Task: estimate the MACE-MPA-0 (machine-learned potential) result for HfScGaAl in Imma.
Answer: elastic Debye temperature 353.4 K

Q: What does PBE give for a Cd-for-Al substitution (site 2 of 3) in Mg5Al3 in Amm2 (1-in-24 replacement)?
A: The lattice constant a is 5.026 Å, the lattice constant b is 6.113 Å, the lattice constant c is 10.54 Å, the mean distance from the doped site to its 12 nearest neighbours is 3.094 Å and the change in volume per atom is 0.436 %.

Q: What does PBEsol give for the (100) surface of HPbOBr in Pnma (7.3 Å film)?
A: The electron affinity is 3.65 eV.

Q: What does HSE06@PBE give for a sheet of SnPt2S3Se3 in Cm (2 layers thick)?
A: The computed band gap is 1.33 eV.